Calculated properties

According to PBE0-D3(BJ)//ωB97X-D3(BJ), the gas-phase dissociation Mo(CNMe) → Mo + CNMe (CNMe: methyl isocyanide) (remark: not checked against measurements; a ground state's spin is unsure) has a BDE at 0 K of 0.80 eV. According to LAK on r2SCAN geometries, an O atom (bonded to 1 In, 1 Ga and 2 Zn; to 1 In, 1 Ga and 1 Zn without the defect; 2.70 Å from the defect) at an O vacancy holding two H (charge 0; as two H on metals; the missing O was bonded to 1 In, 1 Ga and 2 Zn; nearest metals Ga at 1.8 Å, Zn at 1.8 Å, Zn at 2.5 Å, In at 2.9 Å and Zn at 3.5 Å) in a-InGaZnO (In:Ga:Zn = 1:3:6) (remark: such values missed their lab check; a learned potential made the glass; includes a lasting rearrangement of the glass) has a C_Q(¹⁷O) of 3.58 MHz.